r²SCAN predicts that Zn migration by the interstitial mechanism in TaN in P-62m (remark: not checked against measurements; may not be converged with the cell's size) has a solution energy at the highest saddle point, relative to bulk Zn of 10.63 eV. HSE gives a near-interface Si dangling bond with three C back-bonds at nitrided SiO2 on polar-face 4H-SiC (0.7 Å into the 4H-SiC from interface 1, the Si face, (0001), of 4H-SiC against nitrided SiO2, total charge 0, reaction: Si-F + H2O → Si-OH + HF) (remark: one path at one site in one model; an end point may not be fully relaxed; the path dips below its start; not checked against measurements) a forward activation energy of 1.19 eV and an energy of reaction (final minus initial state) of -0.35 eV. PBE0-D3(BJ)//ωB97X-D3(BJ) predicts that the gas-phase ligand exchange Mo((CH3)3CN)2(N(CH3)2)2 + BH3 → MoH((CH3)3CN)2(N(CH3)2) + BH2N(CH3)2 (remark: not checked against measurements) has a ΔHTS (298 K, singlet, step 2 of 2, vs. separated reactants) of -113.0 kJ/mol. HSE predicts that the nitrogen–antimony complex (N_O–Sb_Sn) in tetragonal rutile SnO2 (charge +1, spin 1/2, about Cs symmetry, nucleus: Sb with 5 O at 1.98 to 2.01 Å and 1 N at 2.07 Å, part of the defect, 2.07 Å from the atom with the most spin) has a f-electron spin density integrated over the atomic PAW sphere of 0.004 electrons. harmonic transition-state theory on optB88-vdW//rev-vdW-DF2 predicts that the reaction Ir(CH2CHCHCH2)(Cp)* → Ir(CH2CHCCH2)(Cp)* + H* on Ir(111) precovered with 7.4 O per nm² (surface cell area 1.61 nm²) (remark: the same calculation in rev-vdW-DF2 missed its lab check on clean surfaces' barriers; any barrier to entering the layer is left out; may be too fast, as any rise to the separated fragments isn't counted) has a log10 of the reactive sticking probability at 300 °C, assuming no blocking by the layer of 0.0. PBEsol ΔSCF on r2SCAN geometries predicts that the germanium–germanium complex (Ge_Si–Ge_Si) in 4H-SiC (4H polytype, charge 0, on the Si site with 4 C at 1.89 to 1.90 Å, atom: C with 2 Si at 1.86 to 1.87 Å and 2 Ge at 1.94 to 1.95 Å, 1.9 Å from the defect) (remark: such values missed their lab check) has a C 1s binding energy shift with respect to the corresponding site in the pristine bulk of 0.09 eV and a C 1s core-level binding energy shift relative to the average over C sites in the perfect crystal of 0.12 eV. r²SCAN predicts that Nb in #229 (pure shear stress on the (110) plane in the [001] direction) (remark: the structure may change to another form before the highest stress) has a Cauchy shear stress at 21% shear strain of 7.09 GPa, a Cauchy shear stress at 24.5% shear strain of 9.53 GPa, a Cauchy shear stress at 28% shear strain of 12.0 GPa and a Cauchy shear stress at 31.5% shear strain of 14.2 GPa. r²SCAN predicts that the carbon–yttrium complex (C_Al–Y_Al) in α-Al2O3 in #167 (charge state +1) has a Bader charge on a single O atom at 1.1 Å from the defect centre of -1.36 e, a Bader charge on a single O atom at 1.8 Å from the defect centre of -1.54 e, a Bader charge on a single O atom at 2.0 Å from the defect centre of -1.38 e, a Bader charge on a single O atom at 2.3 Å from the defect centre of -1.63 e, a Bader charge on a single O atom at 2.5 Å from the defect centre of -1.64 e and a Bader charge on a single O atom at 2.7 Å from the defect centre of -1.38 e. r2SCAN with HSE06 band edges predicts that potassium at the silicon position (K_Si) in hafnon (HfSiO4) (dopant-favourable growth limit, (Δμ_K, Δμ_Si) = (-2.91, -7.1) eV with respect to the elements) (remark: not converged with the cell's size; not checked against measurements) has a defect formation energy at the valence band maximum (q = +3) of 4.41 eV, a defect formation energy at the valence band maximum (q = +2) of 5.07 eV, a defect formation energy at the valence band maximum (q = +1) of 6.39 eV, a defect formation energy at the valence band maximum (q = 0) of 8.70 eV, a defect formation energy at the valence band maximum (q = -1) of 11.11 eV and a defect formation energy at the valence band maximum (q = -3) of 17.39 eV. PBEsol ΔSCF on r2SCAN geometries predicts that the silicon–vacancy complex (Si_Y–V_O) in cubic Y2O3 (charge -1, on the Y site with 6 O at 2.25 to 2.33 Å, atom: O with 1 Si at 1.73 Å and 3 Y at 2.38 to 2.42 Å, 1.7 Å from the defect) (remark: such values missed their lab check) has a ΔBE(O 1s) vs. defect-free bulk of 0.56 eV. RPBE//rev-vdW-DF2 gives Al(CH3)3F* → Al(CH3)3* + F* over the clean Al-terminated D023-ZrAl3(110) surface (remark: this method puts whole depositions too far uphill) a reaction energy with each species adsorbed separately of -0.12 eV. CCSD(T)//ωB97X-D3(BJ) predicts that the gas-phase insertion reaction of GeH2 with SiH2Cl2 giving GeH2ClSiH2Cl has a heat of reaction ΔH at 298 K of -146.5 kJ/mol. RPBE//rev-vdW-DF2 gives the reaction AlH(acac)* → Al(acac)* + H* on Al-terminated NiAl(100) (acac: acetylacetonate) an intrinsic activation energy of the surface step, from the adsorbed reactant of 0.69 eV. HSE06 ΔSCF on r2SCAN+rVV10 geometries predicts that an F atom (bonded to Si, and to Hf of the surface; F-Si 1.69 Å, F-surface Hf 2.34 Å; one of 2 alike) of intact adsorbed SiF4 on bare monoclinic HfO2(001) (coverage 0.95 per nm²) (remark: its lab check passed, but had no case like this; the surface is metastable, as it has a lower form; at best metastable, as a reacted form is lower; a bond of the surface opens) has a F 1s core ionization energy (relative to the vacuum level of the surface with no adsorbate, calibrated using one experimental peak) of 692.00 eV. r2SCAN+rVV10 gives a free-standing wurtzite (P6_3mc) ZnO(0001) slab with 10 cation layers (2×2 supercell, 2 OH⁻ adsorbed on the positive surface and as many H⁺ on the negative surface per 36 Å² cell) (remark: the same calculation in HSE06 missed its lab check; sensitive to the arrangement of H; the k-mesh can miss a band edge) an IE from the bulk valence band edge (P⁺ face) of 4.55 eV and an ionization energy (IE) from the bulk VBM at the face with negative polarization charge of 4.61 eV. PBE0-D3(BJ)/SMD//B3LYP-D4 gives cleavage of Si-O in Si(CF3)(OH)2-OSiH3 by the HF/H3O⁺ pair in water, Si(CF3)(OH)2-OSiH3 being a cluster model of either a low-k film or a silane monolayer (with 3 extra water molecules treated explicitly, 1 mol L⁻¹ preassembled etchant, via an associative pathway) (remark: this method missed its lab check; in ωB97M-V/SMD it lies below a neighboring minimum, so is no barrier from that side) a Gibbs free energy of the second transition state (H transfer) relative to the separated reactants at 25 °C of 27.8 kJ/mol.